## Cu2O(100) model of the Cu native oxide, with 5.6 bridging OH sites per nm², reaction Ru(EtCp)2 → C14H17Ru* + H* (by C-H scission, and then H2O leaves to the gas; Ru(EtCp)2 = bis(ethylcyclopentadienyl)ruthenium) at a full inhibitor layer of (dimethylamino)trimethylsilane (bound by SiMe3(NMe2) + H* → SiC3H9* + C2H7N; 2.8 per nm²), less one molecule per cell,, surface cell area 1.43 nm²
optB88-vdW//r2SCAN+rVV10 results
remark: not checked against measurements
reaction energy (from the separated reactants to the adsorbed products): 0.19 eV
reaction energy (from the separated reactants to the separated products): 0.85 eV

## amorphous HfO2 with 6.7 OH/nm², reaction BuPO3H2 → PC4H10O3* + H* (BuPO3H2 = butylphosphonic acid), surface cell area 1.19 nm²
ωB97M-V//r2SCAN+rVV10 results
remark: not checked against measurements; one patch of a glass that a learned potential made
reaction energy (from the separated reactants to the adsorbed products): -2.45 eV

## dissociation of adsorbed CH3OH into CH2OH* and H* on Si-terminated t-WSi2(112) (tetragonal)
rev-vdW-DF2 results
remark: not checked against measurements
reaction energy (each species adsorbed separately): -0.44 eV

## the reaction SiI* → I* + Si* on Mo(110)
optB88-vdW//rev-vdW-DF2 results
remark: not checked against measurements
reaction energy (each species adsorbed separately): -1.25 eV

## step Ir(CH2CHCH2)* + O* ⟶ CH2CH(CH2)O* + Ir* on the Ir(111) slab
rev-vdW-DF2 results
remark: this method puts whole depositions too far uphill
reaction energy (each species adsorbed separately): 0.95 eV

## CH3CHC(O)CHCCHCHCH* + O* → CH3CHC(O)CHCCHCHC* + OH* on Ru(0001)
r2SCAN+rVV10//rev-vdW-DF2 results
remark: not checked against measurements
reaction energy (each species adsorbed separately): 0.42 eV

## the reaction CH2CCCHCHCH* + O* → CH2CCCHCHC* + OH* on Rh(211)
RPBE//rev-vdW-DF2 results
remark: not checked against measurements
reaction energy (each species adsorbed separately): -0.44 eV

## the reaction CH3C(CH2)NC(CH3)NCCH3* → CH3CNC(CH3)NC(CH2)CH2* + H* on Ni-terminated δ-Ni2Si(100) (axes b < a < c)
optB88-vdW//rev-vdW-DF2 results
remark: not checked against measurements
reaction energy (each species adsorbed separately): 0.41 eV